Calculations on Ge2Si in P3m1 ([11-20] axis strained by +1.5%, remaining dimensions unchanged) with GGA-PBEsol (remark: doubtful: the gap is so narrow that the bands may be inverted) yield a reciprocal of the direction-averaged inverse hole effective mass of 0.072 m_e.
Calculations on beta-MgCl2 in P-3m1 (+1.5% biaxial strain in the (0001) plane) with r²SCAN yield an electron band mass of 0.38 m_e.
With PET-OMAD-S+D3(BJ) (machine-learned potential), we obtain for CdZn2Te3 in C222_1 (under biaxial strain of +1.5% in the (100) plane) a volume of 29.1 Å³ per atom.
Calculations on Ba2ZrSnO6 in P4/mmm (under biaxial strain of +1.2% in the (110) plane) with GGA-PBEsol (remark: doubtful) yield a reciprocal of the direction-averaged inverse hole effective mass of 1.196 m_e.